Calculated properties

Calculations on the reaction O-H* + HfI4 → O-HfI3* + HI at a full inhibitor layer of bis(dimethylamino)dimethylsilane (bound by SiMe2(NMe2)2 + H* → SiC4H12N* + C2H7N; 2.1 per nm²), less one molecule per cell, on amorphous SiO₂ with 4.1 OH/nm² (1.45 nm² cell) with r2SCAN+rVV10 (remark: an unconfirmed saddle; one patch of a glass that a learned potential made; the reference layer relaxed to a lower form; the slab has a lower form) yield a reacting H-I distance at the transition state of 1.76 Å, a reacting Hf-O distance at the transition state of 2.05 Å, a reacting O-H distance at the transition state of 1.40 Å and a reacting Hf-I distance at the transition state of 4.07 Å.